Computed values

Q: What does PET-OMat-S (machine-learned potential) give for Sc2In2Al3As7 (space group Cm)?
A: The shear modulus (VRH average) is 30.64 GPa, the E_VRH is 80.23 GPa, the VRH Poisson's ratio is 0.309, the longitudinal sound velocity vl (polycrystalline) is 4.595 km/s, the S-wave velocity of the polycrystalline material is 2.414 km/s and the elastic Debye temperature θD is 292.0 K.

Task: estimate the PET-OMat-S (machine-learned potential) result for Ca2TiBiSe6 (space group R-3).
Answer: shear modulus (VRH average) 14.25 GPa, E_VRH 38.63 GPa, single-crystal elastic constant C11 64.62 GPa, single-crystal elastic constant C12 35.57 GPa, single-crystal elastic constant C13 35.69 GPa and single-crystal elastic constant C33 58.13 GPa

Q: What does PET-OMAD-S (machine-learned potential) give for AuSbTe (space group C2/c) (remark: doubtful: it relaxed to a cell whose proportions differ from the given one's by over 8%)?
A: The shear modulus (VRH average) is 22.16 GPa, the E_VRH is 55.61 GPa, the VRH Poisson's ratio is 0.255, the longitudinal sound velocity vl (polycrystalline) is 2.649 km/s, the S-wave velocity of the polycrystalline material is 1.519 km/s and the elastic Debye temperature θD is 170.2 K.

Task: estimate the PET-OMat-S+D3(BJ) (machine-learned potential) result for InAgSe2 (space group P-421m).
Answer: shear modulus (VRH average) 15.40 GPa, E_VRH 42.05 GPa, single-crystal elastic constant C11 66.60 GPa, single-crystal elastic constant C12 44.35 GPa, single-crystal elastic constant C13 40.43 GPa and single-crystal elastic constant C33 87.52 GPa

Q: What does PET-OMat-S (machine-learned potential) give for TaFeGa5 (space group P4/mmm)?
A: The shear modulus (VRH average) is 54.36 GPa, the E_VRH is 141.0 GPa, the single-crystal elastic constant C11 is 179.7 GPa, the single-crystal elastic constant C12 is 71.44 GPa, the single-crystal elastic constant C13 is 85.03 GPa and the single-crystal elastic constant C33 is 202.9 GPa.

Task: estimate the SevenNet-0 (machine-learned potential) result for RuCoNi (space group P3m1).
Answer: shear modulus (VRH average) 53.11 GPa, E_VRH 148.8 GPa, single-crystal elastic constant C11 405.9 GPa, single-crystal elastic constant C12 309.0 GPa, single-crystal elastic constant C13 159.4 GPa and single-crystal elastic constant C33 288.8 GPa

Task: estimate the DFT-PBEsol result for PdSiS (space group Pca21).
Answer: shear modulus (VRH average) 67.96 GPa, E_VRH 175.1 GPa, VRH Poisson's ratio 0.288, longitudinal sound velocity vl (polycrystalline) 6.291 km/s and S-wave velocity of the polycrystalline material 3.431 km/s

Task: estimate the PET-OMat-S (machine-learned potential) result for MnWP2 (space group P63/mmc).
Answer: shear modulus (VRH average) 112.2 GPa, E_VRH 274.5 GPa, single-crystal elastic constant C11 241.2 GPa, single-crystal elastic constant C12 76.94 GPa, single-crystal elastic constant C13 137.7 GPa and single-crystal elastic constant C33 377.7 GPa

Q: What does MACE-MPA-0 (machine-learned potential) give for Co4PdNi (space group Cm)?
A: The shear modulus (VRH average) is 97.35 GPa, the E_VRH is 249.8 GPa, the VRH Poisson's ratio is 0.283, the longitudinal sound velocity vl (polycrystalline) is 5.855 km/s, the S-wave velocity of the polycrystalline material is 3.222 km/s and the elastic Debye temperature θD is 469.2 K.

Task: estimate the DFT-r2SCAN result for ordered Sn0.5Si0.5O2 (space group Cmmm).
Answer: shear modulus (VRH average) 140.7 GPa, E_VRH 357.5 GPa, VRH Poisson's ratio 0.270, longitudinal sound velocity vl (polycrystalline) 8.689 km/s and S-wave velocity of the polycrystalline material 4.874 km/s

Q: What does PET-MAD-S 1.6 (machine-learned potential) give for IrCuCdGa (space group I-4m2)?
A: The shear modulus (VRH average) is 28.98 GPa, the E_VRH is 81.83 GPa, the single-crystal elastic constant C11 is 167.8 GPa, the single-crystal elastic constant C12 is 140.7 GPa, the single-crystal elastic constant C13 is 147.7 GPa and the single-crystal elastic constant C33 is 194.3 GPa.

Task: estimate the MACE-MPA-0 (machine-learned potential) result for ScPd2Ga4 (space group R-3m).
Answer: shear modulus (VRH average) 26.08 GPa, E_VRH 71.41 GPa, single-crystal elastic constant C11 134.8 GPa, single-crystal elastic constant C12 82.08 GPa, single-crystal elastic constant C13 66.58 GPa and single-crystal elastic constant C33 122.8 GPa

Q: What does EAM (force field) give for Fe2PtPd4Ni5 (space group Pm)?
A: The shear modulus (VRH average) is 48.23 GPa, the E_VRH is 131.5 GPa, the VRH Poisson's ratio is 0.364, the longitudinal sound velocity vl (polycrystalline) is 4.490 km/s, the S-wave velocity of the polycrystalline material is 2.079 km/s and the elastic Debye temperature θD is 298.6 K.

Q: What does MACE-MPA-0 (machine-learned potential) give for CoPd2Zn (space group P4mm)?
A: The shear modulus (VRH average) is 46.40 GPa, the E_VRH is 126.1 GPa, the single-crystal elastic constant C11 is 200.5 GPa, the single-crystal elastic constant C12 is 95.37 GPa, the single-crystal elastic constant C13 is 147.7 GPa and the single-crystal elastic constant C33 is 174.1 GPa.

Task: estimate the PET-OMat-S (machine-learned potential) result for Hf2Co2Cu (space group P4/mbm).
Answer: shear modulus (VRH average) 43.64 GPa, E_VRH 119.2 GPa, single-crystal elastic constant C11 188.3 GPa, single-crystal elastic constant C12 117.5 GPa, single-crystal elastic constant C13 135.2 GPa and single-crystal elastic constant C33 181.2 GPa

Q: What does DFT-r2SCAN give for In3GaAs3Sb (space group Amm2)?
A: The shear modulus (VRH average) is 29.31 GPa, the E_VRH is 74.75 GPa, the VRH Poisson's ratio is 0.275, the hardness (Vickers, empirical estimate) is 4.426 GPa, the longitudinal sound velocity vl (polycrystalline) is 4.137 km/s and the S-wave velocity of the polycrystalline material is 2.304 km/s.

Q: What does EAM (force field) give for W2Cu5Pt7Pd2 (space group I-42m)?
A: The shear modulus (VRH average) is 53.70 GPa, the E_VRH is 148.8 GPa, the single-crystal elastic constant C11 is 308.4 GPa, the single-crystal elastic constant C12 is 151.8 GPa, the single-crystal elastic constant C13 is 203.0 GPa and the single-crystal elastic constant C33 is 227.6 GPa.

Task: estimate the PET-OMat-S+D3(BJ) (machine-learned potential) result for Ti3Pt2NiGe3 (space group P3m1).
Answer: shear modulus (VRH average) 66.48 GPa, E_VRH 174.9 GPa, single-crystal elastic constant C11 251.9 GPa, single-crystal elastic constant C12 115.2 GPa, single-crystal elastic constant C13 104.3 GPa and single-crystal elastic constant C33 272.1 GPa

Q: What does PET-OMat-S (machine-learned potential) give for AuPd2In2 (space group I4mm)?
A: The shear modulus (VRH average) is 17.27 GPa, the E_VRH is 48.58 GPa, the single-crystal elastic constant C11 is 97.78 GPa, the single-crystal elastic constant C12 is 95.12 GPa, the single-crystal elastic constant C13 is 62.67 GPa and the single-crystal elastic constant C33 is 148.3 GPa.

Q: What does PET-OMat-S (machine-learned potential) give for Zr8Fe2InGa5 (space group I4/mmm) (remark: doubtful: it relaxed to a cell whose proportions differ from the given one's by over 8%)?
A: The shear modulus (VRH average) is 30.93 GPa, the E_VRH is 84.25 GPa, the single-crystal elastic constant C11 is 135.6 GPa, the single-crystal elastic constant C12 is 69.92 GPa, the single-crystal elastic constant C13 is 92.79 GPa and the single-crystal elastic constant C33 is 141.8 GPa.

Task: estimate the PET-OMat-S (machine-learned potential) result for Pb2CdSnTe4 (space group Cccm).
Answer: shear modulus (VRH average) 17.61 GPa, E_VRH 46.04 GPa, max. Γ phonon freq. (computed cell) 116.2 cm^-1, energy relative to the I4/mmm ordering -11.74 meV atom⁻¹, VRH Poisson's ratio 0.307 and longitudinal sound velocity vl (polycrystalline) 2.954 km/s

Task: estimate the PET-OMat-S (machine-learned potential) result for ordered ErTe0.5S0.5 (space group R-3m).
Answer: shear modulus (VRH average) 32.22 GPa, E_VRH 84.81 GPa, single-crystal elastic constant C11 114.0 GPa, single-crystal elastic constant C12 48.46 GPa, single-crystal elastic constant C13 62.13 GPa and single-crystal elastic constant C33 119.6 GPa

Q: What does PET-OMat-S (machine-learned potential) give for TaZrW2C3 (space group R3m)?
A: The shear modulus (VRH average) is 83.68 GPa, the E_VRH is 226.4 GPa, the single-crystal elastic constant C11 is 407.5 GPa, the single-crystal elastic constant C12 is 159.8 GPa, the single-crystal elastic constant C13 is 196.3 GPa and the single-crystal elastic constant C33 is 389.3 GPa.

Q: What does MACE-MPA-0 (machine-learned potential) give for CsMnFeCl6 (space group P-31c) (remark: not the ground state)?
A: The shear modulus (VRH average) is 6.92 GPa, the E_VRH is 18.28 GPa, the max. Γ phonon freq. (computed cell) is 270.2 cm^-1, the energy relative to the P312 ordering is -0.020 meV atom⁻¹, the VRH Poisson's ratio is 0.321 and the longitudinal sound velocity vl (polycrystalline) is 3.193 km/s.

Q: What does PET-OMat-S (machine-learned potential) give for Ta3Fe2Au (space group P4/mmm)?
A: The shear modulus (VRH average) is 65.88 GPa, the E_VRH is 178.6 GPa, the single-crystal elastic constant C11 is 292.8 GPa, the single-crystal elastic constant C12 is 164.2 GPa, the single-crystal elastic constant C13 is 159.4 GPa and the single-crystal elastic constant C33 is 300.6 GPa.

Q: What does r2SCAN+D3(BJ) give for C6H11NSe5 (space group P1)?
A: The shear modulus (VRH average) is 6.43 GPa, the E_VRH is 16.39 GPa and the VRH Poisson's ratio is 0.275.

Task: estimate the GFN1-xTB (tight binding) result for W4PdGaS8 (space group F-43m).
Answer: shear modulus (VRH average) 12.94 GPa, E_VRH 37.40 GPa, single-crystal elastic constant C11 127.5 GPa, single-crystal elastic constant C12 106.7 GPa, single-crystal elastic constant C44 14.99 GPa and VRH Poisson's ratio 0.445

Q: What does PET-OMAD-S (machine-learned potential) give for Cu3Au-type TiIr3 (under an applied pressure of 2 GPa)?
A: The shear modulus (VRH average) is 187.1 GPa, the E_VRH is 466.5 GPa, the single-crystal elastic constant C11 is 482.5 GPa, the single-crystal elastic constant C12 is 219.2 GPa, the single-crystal elastic constant C44 is 236.8 GPa and the VRH Poisson's ratio is 0.247.

Task: estimate the SevenNet-0 (machine-learned potential) result for SnZn2F6 (space group P-62m).
Answer: shear modulus (VRH average) 20.14 GPa, E_VRH 54.96 GPa, single-crystal elastic constant C11 99.03 GPa, single-crystal elastic constant C12 62.85 GPa, single-crystal elastic constant C13 46.94 GPa and single-crystal elastic constant C33 97.69 GPa

Task: estimate the MACE-MPA-0 (machine-learned potential) result for MnAu2Ga (space group Fm-3m).
Answer: shear modulus (VRH average) 15.88 GPa, E_VRH 45.59 GPa, single-crystal elastic constant C11 122.0 GPa, single-crystal elastic constant C12 115.6 GPa, single-crystal elastic constant C44 38.99 GPa and VRH Poisson's ratio 0.435

Q: What does PET-OMat-S (machine-learned potential) give for BaMoSbO6 (space group P312)?
A: The shear modulus (VRH average) is 31.22 GPa, the E_VRH is 83.38 GPa, the single-crystal elastic constant C11 is 173.2 GPa, the single-crystal elastic constant C12 is 107.2 GPa, the single-crystal elastic constant C13 is 42.36 GPa and the single-crystal elastic constant C33 is 95.85 GPa.

Task: estimate the DFT-r2SCAN result for RbKZrCl6 (space group I-4).
Answer: shear modulus (VRH average) 4.99 GPa, E_VRH 13.23 GPa, single-crystal elastic constant C11 22.79 GPa, single-crystal elastic constant C12 5.91 GPa and single-crystal elastic constant C13 9.37 GPa